Computed values

According to r2SCAN+rVV10, Am₂KCl₆ [P3̄1m] has a formation energy from the elements of -2.45 eV/atom.

According to r2SCAN+rVV10, C16H11BrN2O3 [P-1] has a formation energy from the elements of -0.04 eV/atom.

According to DFT (r2SCAN), Pr2H2SeS [P-3m1] has a formation energy from the elements of -1.71 eV/atom.

At the DFT (r2SCAN) level, Al₈Ni₃Y₃ [C2/m] shows a formation energy from the elements of -0.55 eV/atom.

At the DFT (r2SCAN) level, Al₃Pd₂La₅ [Cmcm] shows a formation energy from the elements of -0.59 eV/atom.

According to r2SCAN+rVV10, C₁₃H₁₃NOS [P2₁] has a formation energy from the elements of -0.06 eV/atom.

At the DFT (r2SCAN) level, NaLiZnP2O7 [C2221] shows a formation energy from the elements of -2.37 eV/atom.

At the DFT (r2SCAN) level, Ni₄CrZr [F4̄3m] shows a formation energy from the elements of -0.29 eV/atom.

At the r2SCAN+rVV10 level, Au₂CaGeSe₂S₂ [C2] shows a formation energy from the elements of -0.69 eV/atom.

According to DFT (r2SCAN), Ag₇As [Fm3̄m] has a formation energy from the elements of 0.07 eV/atom.

According to DFT (r2SCAN), Be₂HgBaF₈ [C2/m] has a formation energy from the elements of -3.20 eV/atom.

At the DFT (r2SCAN) level, Eu₃N₂Cl [P6₃/mmc] shows a formation energy from the elements of -1.61 eV/atom.